Computed values

crystal; symmetry; system; method; remark; result
Rb2KAsClF5; I4mm; -; PBEsol; -; hole effective mass (harmonic mean over directions) 3.171 m0
YInScAlN4; Cm; -; PBEsol; doubtful; hole effective mass (harmonic mean over directions) 2.048 m0
germanium(IV) sulfide; P42/nmc; ultrathin sheet, 2 layers thick; PBE+D3(BJ); doubtful; hole effective mass (harmonic mean over directions) 0.698 m0
Zn5SSe2Te2; R3m; -; PBEsol; -; hole effective mass (harmonic mean over directions) 0.213 m0
BiSbS3; Cm; -; r2SCAN; -; hole effective mass (harmonic mean over directions) 2.083 m0
Mg4Cd3O7; C2/m; -; PBE; -; hole effective mass (harmonic mean over directions) 1.256 m0
YGaAlN3; P21; -; PBE; -; hole effective mass (harmonic mean over directions) 1.360 m0
BiSbI6; R3; sheet, 2 layers; revPBE+D3; -; hole effective mass (harmonic mean over directions) 2.707 m0
BiSb3STeSe4; Cm; -; PBE+D3(BJ); doubtful: the gap is so narrow that the bands may be inverted; hole effective mass (harmonic mean over directions) 0.588 m0
YGa2AlN4; Pm; -; PBE; doubtful; hole effective mass (harmonic mean over directions) 2.886 m0
Sn2SiGeO8; Pm; -; PBEsol; -; "hole effective mass (harmonic mean over directions) 1.486 m0; mixing enthalpy with respect to Pmn21 SnSiO4 and Pmn21 SnGeO4 3.026 meV/atom"
bismuth orthovanadate; P4/nbm; -; PBEsol; -; "hole effective mass (harmonic mean over directions) 0.426 m0; polycrystalline shear modulus in the Voigt-Reuss-Hill approximation 47.90 GPa; Young's modulus E in the Hill approximation 128.4 GPa; C11 180.7 GPa; C12 92.89 GPa; C13 112.4 GPa"
BeSnAs2; R3m; -; SCAN; doubtful: the gap is so narrow that the bands may be inverted; hole effective mass (harmonic mean over directions) 0.078 m0
Ca3S2Se; P-6m2; -; PBEsol; -; "hole effective mass (harmonic mean over directions) 0.668 m0; polycrystalline shear modulus in the Voigt-Reuss-Hill approximation 35.24 GPa; Young's modulus E in the Hill approximation 87.71 GPa; C11 101.2 GPa; C12 35.23 GPa"
tetradymite Bi2Te2S; -; ultrathin sheet, 2 layers thick; PBE+D3(BJ); -; hole effective mass (harmonic mean over directions) 0.315 m0
ScAlN2; Cm; -; mBJ; doubtful; hole effective mass (harmonic mean over directions) 2.148 m0
Zr2Br7Cl; P1; -; TPSS; doubtful; hole effective mass (harmonic mean over directions) 1.411 m0
Ca2HfSnO6; P21/c; -; LDA; doubtful; hole effective mass (harmonic mean over directions) 1.753 m0
PbCdSSe; R3m; -; BLYP; -; hole effective mass (harmonic mean over directions) 0.322 m0
Mg3Zn5Se6Te2; P1; -; LDA; -; "hole effective mass (harmonic mean over directions) 0.313 m0; mixing enthalpy with respect to Cm Zn4Se3Te and Cm Mg4Se3Te 12.95 meV/atom"
MgCdZn2O4; Amm2; -; PBE; -; hole effective mass (harmonic mean over directions) 0.522 m0
In2GaAl3P6; P31m; -; TPSS; -; hole effective mass (harmonic mean over directions) 0.322 m0
orthorhombic perovskite barium hafnium sulfide; -; -; r2SCAN; doubtful; hole effective mass (harmonic mean over directions) 0.413 m0
NaLi3Nb4O12; R3; -; PBE; doubtful; hole effective mass (harmonic mean over directions) 2.657 m0